First-principles data

SrCuSbF (space group No. 129) by DFT-PBEsol -> lowest optical phonon at the zone centre (negative if imaginary) 68.49 cm⁻¹
SiHF3 (space group Cmc21), at 1.5 GPa by rVV10 -> lowest optical phonon at the zone centre (negative if imaginary) 56.10 cm⁻¹
InGa5P3Sb3 (space group P3m1), at 1 GPa by DFT-r2SCAN -> lowest optical phonon at the zone centre (negative if imaginary) 27.23 cm⁻¹
TiHfZr2 (space group No. 123) by DFT-PBEsol -> lowest optical phonon at the zone centre (negative if imaginary) 97.14 cm⁻¹, resistivity from phonons at 300 K (in the basal plane) 37.21 μΩ cm, resistivity from phonons at 300 K (along c) 38.56 μΩ cm, electron-phonon coupling constant λ 1.322, electrons' mean free path at 300 K 1.743 nm
YPdAs (space group No. 216) by PET-MAD-S 1.6+D3(BJ) (machine-learned potential) -> lowest optical phonon at the zone centre (negative if imaginary) 147.0 cm⁻¹
IrPdCuAl (space group No. 216), uniaxial ε_[110] = +1%, ε_⊥ = 0 by DFT-HSE06 -> lowest optical phonon at the zone centre (negative if imaginary) 154.0 cm⁻¹
Ba2Mg3Al (space group No. 166) by DFT-PBEsol -> lowest optical phonon at the zone centre (negative if imaginary) 80.87 cm⁻¹
Hf2TiC3 (space group No. 139) by PET-OMAD-S (machine-learned potential) -> lowest optical phonon at the zone centre (negative if imaginary) 125.4 cm⁻¹
HfSSe (space group No. 156), at p = 1.5 GPa by r2SCAN+D3(BJ) -> lowest optical phonon at the zone centre (negative if imaginary) 23.03 cm⁻¹
AgSeF6 (space group No. 225) by PET-MAD-S 1.6 (machine-learned potential) -> lowest optical phonon at the zone centre (negative if imaginary) -40.43 cm⁻¹
MnRe3Ga4Si4 (space group No. 107) by GAM -> lowest optical phonon at the zone centre (negative if imaginary) 132.6 cm⁻¹
PdSb2 (space group Pnnm) by WC -> lowest optical phonon at the zone centre (negative if imaginary) 70.52 cm⁻¹